Calculated properties

formula  space group  case  functional  remark  result
TiAl thermal ALD (Ti(CH₃)Cl₃ → Al(CH₃)₃ → H₂) on Al-terminated gamma-TiAl(110)  -  doses: 10 Pa for 2 s then 100 Pa for 10 s then 100 Pa for 10 s, with 5 s purges  a mean-field microkinetic model on rev-vdW-DF2 (worse than guessing on published processes)  this model missed its lab check; growth from the precursor alone may be false; the model has no sink for the precursor's carbon, so any that stays limits growth; saturation is unsure, as dense layers rebuild the surface; no growth of TiAl, with solid C favoured; that may be false, as this functional puts deposition too far uphill; the precursor alone deposits more if its residues can form a compound  net Al growth per cycle (400 °C) 0.00 atoms/nm²; net Ti growth per cycle (400 °C) 0.00 atoms/nm²
bixbyite yttrium sesquioxide  -  Sn on the Y site, charge -1, on the Y site with 6 O at 2.28 Å, atom: O with 3 Y at 2.17 to 2.27 Å and 1 Sn at 2.55 Å, 2.5 Å from the defect  r2SCAN  -  Bader charge of O (ground state) -1.43 e; change in the Bader charge of O (from the perfect crystal) 0.04 e
cleavage of the Ti–O bond by H₃PO₄ in water for the Ti(OH)₂F-OTi(OH)₃ cluster model of TiO₂  -  3 additional explicit waters, etchant concentration 1 mol/L, via initial coordination of the entering group to the metal  PBE0-D3(BJ)/SMD//B3LYP-D4  this method missed its lab check; includes the metal's uptake of water; the metal may hold too few waters; forms with a further bridge, which can be much lower, were left out  Gibbs energy of the reactant complex relative to the separated reactants (25 °C) -7.0 kJ/mol; Gibbs energy of the first transition state relative to the separated reactants (Ti-O forms, 25 °C) -1.2 kJ/mol; Gibbs energy of the first intermediate relative to the separated reactants (with the bond whole and a new group other than water on the metal, 25 °C) -32.5 kJ/mol; Gibbs energy of the second transition state relative to the separated reactants (H transfer, 25 °C) -3.6 kJ/mol; Gibbs energy of the second intermediate relative to the separated reactants (with the bond whole and a new group other than water on the metal, 25 °C) -15.2 kJ/mol; Gibbs energy of the product complex relative to the separated reactants (25 °C) -2.9 kJ/mol
the gas-phase dissociative ionization e⁻ + TiMeCl3 → TiCl3⁺ + CH3 + 2 e⁻  -  -  B2GP-PLYP-D3(BJ)//ωB97X-D3(BJ)  not checked against measurements  thermochemical threshold energy at 0 K 11.07 eV
6-layer stack of InSe in AbbA BccB CaaC AbbA BccB CaaC stacking  -  stacking listed bottom to top, anions in uppercase  r2SCAN+rVV10  not checked against measurements  interlayer binding energy (per interface) 14.90 meV/Å²; electrostatic potential step (vacuum above minus below) -1.5 mV; out-of-plane 2D polarization (positive upward) -0.013 pC/m
m-hafnium(IV) oxide  -  interstitial Ti, total spin moment of 1 μB in the +1 charge state and 0 μB in the 0 charge state  r2SCAN  the spin is unsure; such values missed their lab check  relaxation energy (charge +1, from the geometry of charge 0) 0.71 eV; Huang Rhys factor (charge +1, from the geometry of charge 0) 19; effective phonon energy (charge +1, along the +1/0 configuration coordinate) 28 meV; relaxation energy (charge 0, from the geometry of charge +1) 0.64 eV; Huang Rhys factor (charge 0, from the geometry of charge +1) 17; effective phonon energy (charge 0, along the +1/0 configuration coordinate) 27 meV
the coincidence interface of Cu(111) with β-Si3N4(0001)  -  matched at 9:1 surface cells, rotated by 0°, Si3N4 strained by -0.3% and -0.3%  PBEsol  the same calculation in r2SCAN missed its lab check; an idealized interface  work of adhesion 2.28 J/m²; work of separation (each face keeping its interfacial atoms) 2.88 J/m²
the gas-phase reaction BiBr3 → BiBr2 + Br  -  -  a collision-limit estimate on PBE0-D3(BJ)  not checked against measurements  log10 of an upper bound on the high-pressure rate constant in s⁻¹ (200 °C) -10.4; log10 of an upper bound on the high-pressure rate constant in s⁻¹ (300 °C) -5.6; log10 of an upper bound on the high-pressure rate constant in s⁻¹ (400 °C) -2.2
electron-induced heterolytic dissociation RuF(CO)₃ → RuF(CO)₂⁻ + CO⁺ in the gas phase  -  -  ωB97M-V//ωB97X-D3(BJ)  not checked against measurements; unsure, as CCSD(T) disagrees  thermochemical threshold energy at 0 K 12.89 eV
rupture of the Si–O linkage of Si(OH)F₂-OH by HF acting together with H₃O⁺ in water  -  extra explicit H2O: 3, etchant: 1 mol/L, preassociated, mechanism: associative  DLPNO-CCSD(T)/CBS//B3LYP-D4 plus ωB97M-V/SMD solvation  this method missed its lab check  Gibbs energy barrier at 25 °C (largest rise from the reactants or any minimum reached first) 51.2 kJ/mol; log10 of the Eyring rate per bond in s⁻¹ (25 °C, 1 mol/L of preassociated etchant) 3.8
the gas-phase dissociation CI2⁺ → CI + I⁺  -  -  ωB97M-V//ωB97X-D3(BJ)  not checked against measurements  dissociation energy at 0 K 4.13 eV
Σ = 17 symmetrical [11̄0] tilt boundary on the (223) plane in f.c.c. aluminum  -  -  PBEsol  the same calculation in r2SCAN missed its lab check  grain boundary energy 0.440 J/m²
rutile TiO2  -  (001) film at -3% biaxial strain, space group P42/mnm, the ideal rutile cell's axes a ≤ b  PBEsol on r2SCAN+rVV10 geometries  not checked against measurements  mean Born effective charge of Ti along a 6.60 e; mean Born effective charge of Ti along b 6.60 e; mean Born effective charge of Ti along c 7.48 e; mean Born effective charge of O along a -3.30 e; mean Born effective charge of O along b -3.30 e; mean Born effective charge of O along c -3.74 e
amorphous multicomponent oxide with In, Ga and Zn cations in a mole ratio of 3:2:1  -  O atom (bonded to 3 In at 2.09 to 2.17 Å), quenched structure 1, no defects  r2SCAN  such values missed their lab check; a learned potential made the glass  quadrupole coupling C_Q of ¹⁷O 3.47 MHz; field-gradient asymmetry η 0.87
low-density amorphous InGaZnO₄ (5.24 g/cm³)  -  Ga atom (with a share of the trapped electrons; neighbours O at 1.86, 1.89 and 1.95 Å; nearest metal Ga at 2.58 Å; 1.44 Å from the defect) at an O vacancy holding one H (charge -1; as H on metal; the missing O was bonded to 2 Ga and 1 Zn; nearest metals Ga at 1.4 Å, Ga at 1.4 Å, Zn at 1.9 Å, Ga at 3.8 Å and In at 3.8 Å)  r2SCAN  such values missed their lab check; a learned potential made the glass; metals trap two of the electrons, and in HSE06 such forms are almost never as stable as charge +1  quadrupole coupling C_Q of ⁷¹Ga -16.3 MHz; field-gradient asymmetry η 0.62
elementary step SiCl₂CH₃* + * → SiClCH₃* + Cl* on Co(0001)  -  -  harmonic transition-state theory on r2SCAN+rVV10//rev-vdW-DF2  the same calculation in rev-vdW-DF2 missed its lab check on barriers  log10 of the forward rate constant in s⁻¹ (200 °C) 12.4; log10 of the forward rate constant in s⁻¹ (300 °C) 12.4; log10 of the forward rate constant in s⁻¹ (400 °C) 12.4; log10 of the backward rate constant in s⁻¹ (300 °C, per site at unit coverages) 7.3
P42/nmc-phase Hf₀.₅Zr₀.₅O₂ whose cation sites are 6.25% Al and whose O sites are 1.56% vacant, the vacancies compensating the dopant  -  on a (111) polar-phase template at +3% epitaxial strain, in its own energetically favored orientation, one Hf₁₅Zr₁₅Al₂O₆₃ quasirandom configuration  r2SCAN+rVV10  the tetragonal cell is distorted, and is tetragonal only on average  mean Bader charge of Al 2.59 e; mean Bader charge of Hf 2.72 e; mean Bader charge of Zr 2.70 e; mean Bader charge of O -1.37 e
single La impurity in hydrogenated a-SiC with 42% H  -  charge state +2, averaged over the lowest-energy site in each cell  r2SCAN  the glass is a bond-switching model; charge or spin leaves the guest in some cells  net spin moment 1 μB
TiSi₂ (titanium disilicide)  Fddd, no. 70  C54 phase, b < a < c, uniaxial tension along [101], all other stress components relaxed  RPBE  -  true tensile stress (at 15% tensile strain) 20.0 GPa; true tensile stress (at 16.2% tensile strain) 19.9 GPa; true tensile stress (at 17.5% tensile strain) 19.1 GPa
gaseous OPh  -  name: phenoxyl radical  ωB97X-D3(BJ)  -  C-O bond length 1.245 Å; shortest C-C bond length 1.369 Å; longest C-C bond length 1.451 Å; C-H bond length 1.084 Å
SiO₂/Si(001)  -  Si dangling bond (backed by three Si, a model of the Pb1 centre) near the interface, 0.6 Å into the Si from interface 2, total charge 0, reaction: Si-H + NH3 → Si-NH2 + H2  HSE06  one path at one site in one model; an end point may not be fully relaxed; the path dips below its start; not checked against measurements  reaction energy (final less initial state) -0.73 eV
Pca2₁ HfO₂ with 3.12% Ni on cation sites, compensated by vacancies on 1.56% of O sites  -  σ = 0, Hf₃₁NiO₆₃ SQS (one configuration), homogeneous P reversal through Pbcm, O anions traversing the metal planes  LDA  not checked against measurements  switching barrier 163.6 meV per formula unit; energy of the reversed state relative to the start, with the dopants left in place -0.1 meV per formula unit; spontaneous polarization (half the charge switched along c) 67.0 μC/cm²
Ca-Ti co-doped wurtzite GaN with 8.33% Ca and 8.33% Ti on the cation sites  -  fully relaxed, single Ga₄₀Ca₄Ti₄N₄₈ SQS, single domain  HSE06  not checked against measurements  piezoelectric constant e33 1.16 C/m²; piezoelectric constant e31 -0.29 C/m²; piezoelectric constant e15 -0.27 C/m²; piezoelectric constant e31,f of a clamped film -0.69 C/m²
gas-phase reaction cyclo[C(CHCH2)CHCHCHCHCH] → cyclo[C(CCH)CHCHCHCHCH] + H2  -  -  r2SCAN-D4//PBE0-D3(BJ)  not checked against measurements  reaction enthalpy at 298 K 182.1 kJ/mol